DFT results

GaAl3N3P (Amm2) by vdW-DF3-opt2 => V/N 13 Å³ per atom
cesium rubidium cadmium phosphide (CsRbCd2P2) (P4mm), biaxially strained by -0.8% in the (001) plane by PBEsol (remark: without LO-TO splitting) => ω_max(Γ) 252 cm^-1
KB3S5 (P1), uniaxially strained by +2.4% along [010], zero transverse strain by r²SCAN+D3(BJ) => strain energy per atom 5.129 meV atom⁻¹, uniaxial stress σ (positive in tension) 3.332 GPa
lanthanum yttrium indium sulfide (LaYIn2S6) (Pmn21) by PBEsol => low-frequency dielectric constant 24
calcium zinc oxide (CaZn5O6) (C222) by r²SCAN => hole conductivity effective mass (directional harmonic mean) 1.036 mₑ
Hf2Pt2Se7Te (P3m1), 2 GPa by rVV10 (remark: without LO-TO splitting) => ω_max(Γ) 215 cm^-1
La2Pd2PBiO2 (P4mm) by SevenNet-0 (machine-learned potential) (remark: doubtful: it relaxed to a cell whose proportions differ from the given one's by over 8%) => elastic tensor component C44 16.25 GPa, νH 0.330, polycrystalline longitudinal elastic wave velocity vl 3.366 km/s, shear sound speed (polycrystalline) 1.694 km/s, Debye temperature from elastic constants 205.6 K
zincblende aluminum antimonide, uniaxially strained by +2% along [110], zero transverse strain by rSCAN => computed band gap Eg 1.4 eV; vs experiment: unstrained AlSb (sphalerite, F-43m): band gap = 1.6 eV (298 K)